Computed values

crystal & case & theory & remark & result \\
\hline
thiophene adsorbed on α-cristobalite SiO2(101) with 2.4 OSiMe3 and 2.4 OH per nm² & coverage 0.61 × 10¹⁴ cm⁻², molecular state & rev-vdW-DF2//r2SCAN+rVV10 & not checked against measurements; one of several forms of this termination & E$_{ad}$ (negative values indicate attraction to the surface) -0.46 eV \\
SiHMe3 adsorbed on bare α-Al2O3(0001) & coverage 0.73 × 10¹⁴ cm⁻², molecular state & ωB97M-V//r2SCAN+rVV10 & not checked against measurements; at best metastable, as a reacted form is lower in r2SCAN+rVV10 & E$_{ad}$ (negative values indicate attraction to the surface) -0.97 eV \\
MgCp2 adsorbed on Ge(100)-(2×1), with one H on each dimer atom & coverage 0.78 × 10¹⁴ cm⁻², molecular state & r2SCAN+rVV10 & not checked against measurements & E$_{ad}$ (negative values indicate attraction to the surface) -0.51 eV \\
ZnEt2 adsorbed on bare anatase TiO2(101) & coverage 0.52 × 10¹⁴ cm⁻², molecular state & r2SCAN+rVV10 & not checked against measurements & E$_{ad}$ (negative values indicate attraction to the surface) -1.02 eV \\
acetylacetone (enol) adsorbed on bare β-Si3N4(0001) & coverage 0.67 × 10¹⁴ cm⁻², molecular state & ωB97M-V//r2SCAN+rVV10 & not checked against measurements; the surface is metastable, as it has a lower form; at best metastable, as a reacted form is lower in r2SCAN+rVV10 & E$_{ad}$ (negative values indicate attraction to the surface) -4.12 eV \\
SiH$_4$_ads on copper (111) & - & r2SCAN+rVV10//rev-vdW-DF2 & the same calculation in rev-vdW-DF2 missed its lab check & adsorption energy, with more negative values meaning stronger binding -0.64 eV \\
Zn(C2H5)(acac) adsorbed on Ru(0001) & acac: acetylacetonate & RPBE//rev-vdW-DF2 & the same calculation in rev-vdW-DF2 missed its lab check & adsorption energy, with more negative values meaning stronger binding 0.05 eV; E$_f$ (vs. Zn(s), CH$_4$(g), H$_2$O(g), H$_2$(g)) 7.84 eV \\
MoCl4 adsorbed on Mo(111) & - & RPBE//rev-vdW-DF2 & the same calculation in rev-vdW-DF2 missed its lab check; some starts fell apart, so it may be short-lived & adsorption energy, with more negative values meaning stronger binding -3.80 eV; formation energy referenced to solid Mo and gas-phase HCl and H$_2$ -4.49 eV \\
OH on the bare (10-10) surface of wurtzite ZnO & coverage 0.75 × 10¹⁴ cm⁻², molecular state & r2SCAN+rVV10 & not checked against measurements; a self-trapped state could be lower; the gap nearly closes, so it's sensitive to the cell and method & E$_{ad}$ (negative values indicate attraction to the surface) -1.90 eV \\
N$_2$ on Ni/Si-terminated NiSi(111) & - & r2SCAN+rVV10//rev-vdW-DF2 & the same calculation in rev-vdW-DF2 missed its lab check & adsorption energy, with more negative values meaning stronger binding -0.42 eV; formation energy relative to NH$_3$(g) and H$_2$(g) 1.57 eV \\
Si(100)-(2×1) with one H on each dimer atom and adsorbed WCl$_6$ & coverage 0.85 × 10¹⁴ cm⁻², molecular state & HSE06-D3//r2SCAN+rVV10 & not checked against measurements; the gap nearly closes, so it's sensitive to the cell and method & E$_{ad}$ (negative values indicate attraction to the surface) -0.73 eV \\
Si2Cl6 adsorbed on Si-terminated NbSi2(10-12) & - & r2SCAN+rVV10//rev-vdW-DF2 & the same calculation in rev-vdW-DF2 missed its lab check & adsorption energy, with more negative values meaning stronger binding -0.54 eV; E$_f$ [HCl(g)/SiH$_4$(g)/H$_2$(g) reference] -5.46 eV \\